{"formula": "orthorhombic PRhSi", "sg": "Pmn21, no. 31", "xc": "DFT (r2SCAN)", "net spin moment [Bohr magnetons per atom]": 0.00}
{"formula": "double perovskite Ba2BiO6Y", "sg": "Fm-3m, no. 225", "xc": "DFT (r2SCAN)", "net spin moment [Bohr magnetons per atom]": 0.00}
{"formula": "cubic HgPbPd2", "sg": "Fm-3m, no. 225", "xc": "DFT (r2SCAN)", "net spin moment [Bohr magnetons per atom]": 0.00}
{"formula": "orthorhombic Ca3Ge3Sr2", "sg": "Fmmm, no. 69", "xc": "DFT (r2SCAN)", "net spin moment [Bohr magnetons per atom]": 0.00}
{"formula": "rhombohedral AgF6FeLi2", "sg": "R3, no. 146", "xc": "r2SCAN+U", "net spin moment [Bohr magnetons per atom]": 0.00}
{"formula": "cubic BeCuLi2", "sg": "F-43m, no. 216", "xc": "DFT (r2SCAN)", "net spin moment [Bohr magnetons per atom]": 0.00}
{"formula": "CaHgSn2O6", "sg": "R3", "xc": "hybrid DFT (HSE06)", "net spin moment [Bohr magnetons per atom]": 0.00}
{"formula": "tetragonal Ba2O5Zr2", "sg": "P4/mmm, no. 123", "xc": "DFT (r2SCAN)", "net spin moment [Bohr magnetons per atom]": 0.00}